Formula, System, Theory, Remark, Result
gaseous Ir(MeCp), name: (methylcyclopentadienyl)iridium, r2SCAN-D4//ωB97X-D3(BJ), not checked against measurements, adiabatic ionization energy 6.38 eV; vertical electron affinity 1.05 eV; adiabatic electron affinity 1.17 eV; anion vertical detachment energy 1.27 eV
gaseous SF5, name: sulfur pentafluoride, ωB97M-V//ωB97X-D3(BJ), -, adiabatic ionization energy 9.60 eV; adiabatic electron affinity 4.11 eV
gaseous Rh(C2H4)(CO), name: carbonyl(ethylene)rhodium, CCSD(T)//ωB97X-D3(BJ), not checked against measurements; a ground state's spin is unsure, adiabatic ionization energy 7.20 eV
gaseous TiCl3I, name: trichloroiodotitanium, ωB97M-V//ωB97X-D3(BJ), not checked against measurements, adiabatic ionization energy 9.67 eV
gaseous ZrFCl3, name: trichlorofluorozirconium, ωB97M-V//ωB97X-D3(BJ), not checked against measurements, adiabatic ionization energy 11.35 eV; vertical electron affinity 0.75 eV; adiabatic electron affinity 1.45 eV; anion vertical detachment energy 2.25 eV
gaseous Zr(OMe)3(OH2), name: aquatrimethoxozirconium, ωB97M-V//ωB97X-D3(BJ), not checked against measurements, adiabatic ionization energy 4.53 eV
gaseous LaF, name: lanthanum monofluoride, B2GP-PLYP-D3(BJ)//ωB97X-D3(BJ), this method's mean absolute error is over its lab check's limit, adiabatic ionization energy 5.61 eV
gaseous NFCl2, name: dichlorofluoroamine, CCSD(T)//ωB97X-D3(BJ), not checked against measurements, adiabatic ionization energy 10.40 eV; vertical electron affinity 0.37 eV; adiabatic electron affinity (the anion is in loosely held pieces) 2.22 eV
gaseous InCl2(OEt), name: dichloro(ethoxo)indium, PBE0-D3(BJ)//ωB97X-D3(BJ), not checked against measurements; the ion is at best metastable, adiabatic ionization energy 9.20 eV
gaseous Zr(NHMe)3, name: tris(methylamido)zirconium, ωB97M-V//ωB97X-D3(BJ), not checked against measurements, adiabatic ionization energy 5.34 eV
gaseous GaH(NMe2)2, name: bis(dimethylamido)hydridogallium, B2GP-PLYP-D3(BJ)//ωB97X-D3(BJ), not checked against measurements, adiabatic ionization energy 7.45 eV
gaseous AlCl3(C2H4), name: trichloro(ethylene)aluminium, PBE0-D3(BJ)//ωB97X-D3(BJ), not checked against measurements; DFT may falsely share the charge between the ion's pieces, adiabatic ionization energy (the cation is in loosely held pieces) 9.95 eV
gaseous GaHFCl, name: chlorofluorohydridogallium, B2GP-PLYP-D3(BJ)//ωB97X-D3(BJ), not checked against measurements, adiabatic ionization energy 11.42 eV; adiabatic electron affinity 1.10 eV; anion vertical detachment energy 2.32 eV
gaseous SiH2(Me-amd), "name: (N,N'-dimethylacetamidinato)dihydridosilicon", ωB97M-V//ωB97X-D3(BJ), not checked against measurements, adiabatic ionization energy 4.28 eV
gaseous NbI5, name: niobium pentaiodide, PBE0-D3(BJ)//ωB97X-D3(BJ), not checked against measurements, adiabatic ionization energy (the cation is rearranged) 8.02 eV; adiabatic electron affinity 3.48 eV
gaseous Ir(NH2), name: amidoiridium, CCSD(T)//ωB97X-D3(BJ), not checked against measurements, adiabatic ionization energy 8.13 eV; adiabatic electron affinity 1.10 eV; anion vertical detachment energy 1.23 eV
gaseous La, name: lanthanum atom, ωB97M-V//ωB97X-D3(BJ), not checked against measurements; an atom's spin-orbit lowering may be too small, adiabatic ionization energy 5.50 eV
gaseous CoH2, name: cobalt dihydride, r2SCAN-D4//ωB97X-D3(BJ), not checked against measurements, adiabatic ionization energy (the cation is rearranged) 7.53 eV; vertical electron affinity 1.64 eV; adiabatic electron affinity 1.66 eV; anion vertical detachment energy 1.66 eV
gaseous SnCl4(py), name: tetrachloro(pyridine)tin, r2SCAN-D4//ωB97X-D3(BJ), not checked against measurements; DFT may falsely share the charge between the ion's pieces, adiabatic ionization energy (the cation is in loosely held pieces) 9.07 eV
gaseous GeCl3(OSiH3), name: trichloro(siloxy)germane, B2GP-PLYP-D3(BJ)//ωB97X-D3(BJ), not checked against measurements; the ion is at best metastable, adiabatic ionization energy 10.47 eV
gaseous MoCl2(OiPr), name: dichloro(isopropoxo)molybdenum, ωB97M-V//ωB97X-D3(BJ), not checked against measurements, adiabatic ionization energy 7.85 eV
gaseous Si(SiMe3)F2, name: difluoro(trimethylsilyl)silicon, B2GP-PLYP-D3(BJ)//ωB97X-D3(BJ), -, adiabatic ionization energy 6.71 eV
gaseous TiF2Cl, name: chlorodifluorotitanium, r2SCAN-D4//ωB97X-D3(BJ), not checked against measurements, adiabatic ionization energy 8.92 eV; vertical electron affinity 1.00 eV
gaseous Hf(OMe)4(NHMe2), name: (dimethylamine)tetramethoxohafnium, B2GP-PLYP-D3(BJ)//ωB97X-D3(BJ), not checked against measurements; DFT may falsely share the charge between the ion's pieces, adiabatic ionization energy (the cation is in loosely held pieces) 7.81 eV